Calculated properties

- tetragonal HfTiGe2Sb2 (space group P4mm): r²SCAN unscreened plasma energy of free electrons 4.21 eV, least unscreened plasma energy over polarisations 2.46 eV, lowest plasmon 17.88 eV, sunlight absorbed by an opaque piece 48 %, daylight through a 10 nm film 17 %, width of hyperbolic range 0.00 eV
- tetragonal Zr3Ru2Rh (space group P4/mmm): r²SCAN unscreened plasma energy of free electrons 4.44 eV, least unscreened plasma energy over polarisations 4.35 eV, lowest plasmon 11.61 eV, sunlight absorbed by an opaque piece 43 %, daylight through a 10 nm film 28 %, width of hyperbolic range 0.00 eV
- monoclinic TaWTe4 (space group Cm): r²SCAN+rVV10 unscreened plasma energy of free electrons 2.46 eV, least unscreened plasma energy over polarisations 1.36 eV, lowest plasmon 19.12 eV, sunlight absorbed by an opaque piece 60 %, daylight through a 10 nm film 42 %, width of hyperbolic range 0.00 eV
- tetragonal Y2Ga9Sn (space group P4/mmm): r²SCAN unscreened plasma energy of free electrons 5.90 eV, least unscreened plasma energy over polarisations 5.70 eV, lowest plasmon 13.95 eV, plasmonic quality −ε1/ε2 at 633 nm 1.1, sunlight absorbed by an opaque piece 19 %, daylight through a 10 nm film 11 %
- hexagonal CaLaNi8C2 (space group P6/mmm): r²SCAN unscreened plasma energy of free electrons 2.62 eV, least unscreened plasma energy over polarisations 2.22 eV, lowest plasmon 11.23 eV, sunlight absorbed by an opaque piece 42 %, daylight through a 10 nm film 22 %, width of hyperbolic range 0.00 eV
- Mg2ZrNbN4 (space group P2/m): r²SCAN unscreened plasma energy of free electrons 3.98 eV, least unscreened plasma energy over polarisations 2.94 eV, lowest plasmon 1.65 eV, width of clear window above plasmon 0.93 eV, sunlight absorbed by an opaque piece 63 %, daylight through a 10 nm film 87 %
- orthorhombic CaPdGa4 (space group Cmcm): r²SCAN unscreened plasma energy of free electrons 5.32 eV, least unscreened plasma energy over polarisations 4.51 eV, lowest plasmon 13.48 eV, plasmonic quality −ε1/ε2 at 633 nm 0.49, sunlight absorbed by an opaque piece 29 %, daylight through a 10 nm film 18 %
- Mo2Ir3B5 (space group Imm2): r²SCAN unscreened plasma energy of free electrons 4.10 eV, least unscreened plasma energy over polarisations 3.52 eV, sunlight absorbed by an opaque piece 42 %, daylight through a 10 nm film 19 %, width of hyperbolic range 0.00 eV, mean interband ε2 from 800 to 2500 nm 41